Calculated properties

Within r²SCAN, PuIr2Si2 in P4/nmm (remark: not the ground state) is found to have an average volume per atom of 16.8 Å³ per atom.
Within LDA, Cs2TiF2I4 in C2/m (on the lattice of Cs2TiF2Br4) is found to have a calculated Eg of 0.20 eV.